Simulation summary

Within DFT-PBEsol, orthorhombic K$_2$BC$_3$N$_3$ (010) (space group Fdd2, orthorhombic) (thickness t = 6.6 Å) is found to have a valence band maximum below the vacuum level of 3.9 eV. Within r2SCAN+SOC, Ge at the Ga position (next to 1 Ga, 5 Hf and 3 Zn) in monoclinic Hf-Zn-Ga compound Hf$_3$ZnGa$_3$ (space group C2/m, monoclinic) (on 1 of 18 sublattice sites) (remark: doubtful: it includes the strain energy of another functional's geometry) is found to have a substitutional energy of 0.0 eV. Within MACE-MPA-0 (machine-learned potential), In at the Ge position (site 4 of 4) in monoclinic Sn$_5$Ge$_7$ (tin germanide) (space group P2, monoclinic) (on 1 of 14 sublattice sites) is found to have a substitutional energy of 0.2 eV. A neutral O-site vacancy (site 1 of 3) in a sheet of PdN$_2$O$_6$ (36-site supercell, all Δμ = 0 relative to the elemental phases) was studied in DFT-HSE06, where its ΔE$_f$ equals 0.7 eV. Within DFT-r2SCAN, Zr at the La position (3-fold site) in orthorhombic La$_7$Pt$_2$Te$_2$ (lanthanum platinum telluride) (space group Imm2, orthorhombic) (on 1 of 21 sublattice sites) is found to have a density of states within about 0.4 eV of the Fermi energy of 1.001 states/eV per atom. Within HSEsol, Ta3NbP4 (space group Imm2) is found to have a density of states within about 0.2 eV of the Fermi energy of 0.122 states/eV per atom. Hf substituting for Ta in TaMnPt2 (space group P4/mmm) (1 in 8) was studied in optB86b-vdW, where its total spin magnetic moment of the cell equals 16.5 μ_B and its max. atomic spin moment m$_s$ equals 2.499 μ_B. A two-dimensional crystal of monoclinic RhBr$_3$ (rhodium bromide) (space group C2/m, monoclinic) (3L) was studied in r2SCAN+D3(BJ), where its m$_e$* equals 2.26 m_0. Within DFT (LDA), Na substituting for Mo in Mo3Al2C (space group P4132) (1 in 12) (remark: doubtful: it includes the strain energy of another functional's geometry) is found to have a substitutional energy of 2.0 eV. Experiment gives undoped BaGe2 (orthorhombic, Pnma) a band gap of 1.0 eV. Within DFT-r2SCAN, La at the Ba position (9-fold site) in BaSi2-type BaGe$_2$ (on 1 of 16 sublattice sites) is found to have a theoretical maximum gap around the Fermi energy of 0.556 eV and a theoretical energy gap between occupied and unoccupied states of 0.000 eV. Within DFT-r2SCAN, Al substituting for Pb (site 3 of 3) in Pb3Bi2S6 (space group C2/m) (8.33% Al) (remark: doubtful: the result may have an error that comes from the set-up or the analysis) is found to have an average nearest-neighbor distance at the 6-coordinate dopant site of 2.624 Å. Within DFT-HSE06, cubic Mg-Mn-Rh-Pt compound MgMnRhPt (110) (space group F$\bar{4}$3m, cubic) (thickness t = 6.5 Å) is found to have a work function φ of 4.4 eV.